Simulation summary

At the PBEsol (partly with r²SCAN force constants) + T-matrix and Boltzmann transport level, H on C's site in 3C-SiC in F-43m (neutral, 1 unpaired electron, H relaxed off the site) (remark: the same calculation in r2SCAN missed its lab check; leaves out scattering by the defect's spin or reorientation; may not be converged in the phonon mesh; from a small supercell, whose images affect the defect strongly) shows a lattice thermal conductivity at 300 K (1e17 defects/cm³) of 480 W/(m K), a lattice thermal conductivity at 300 K (1e18 defects/cm³) of 459 W/(m K), a lattice thermal conductivity at 300 K (1e19 defects/cm³) of 351 W/(m K) and a lattice thermal conductivity at 300 K (1e20 defects/cm³) of 174 W/(m K).
At the B3LYP-D4/C-PCM level, the second transition state in the aqueous oxidation of the Si-As bond of Si(OH)3-AsH2 (a cluster model of arsenic-doped silicon) by H2O2 (3 further explicit waters, etchant at 1 mol/L, multistep oxidation; at this point: H transfer) shows a Si-As distance (bond to the leaving group) of 2.411 Å and a magnitude of the imaginary frequency of 458 cm-1.
At the HSE06 on r²SCAN geometries level, an O atom (bonded to 1 Ga and 3 Zn; 2.92 Å from the defect) at interstitial H (charge +1; as a hydroxyl; nearest metals Zn at 2.6 Å, Zn at 2.6 Å, In at 2.6 Å, Zn at 2.8 Å and Zn at 2.8 Å) in non-crystalline In–Ga–Zn oxide with [In]:[Ga]:[Zn] = 5:1:6 (remark: such values missed their lab check; a learned potential made the glass; includes a lasting rearrangement of the glass) shows a quadrupole coupling C_Q of ¹⁷O of -2.87 MHz.
According to r²SCAN+rVV10, the reaction HfCp(NMe2)3 → C11H22HfN3* + H* (by C-H scission; HfCp(NMe2)3 = (cyclopentadienyl)tris(dimethylamido)hafnium) at a full inhibitor layer of butanoic acid (bound by nPrCOOH → C4H7O* + O* + ½ H2; 4.0 per nm²) on pristine W(110) (surface cell area 1.48 nm²) (remark: not checked against measurements; a product has no bond to the surface, and might desorb) has a reaction energy (from the separated reactants to the adsorbed products) of -0.42 eV.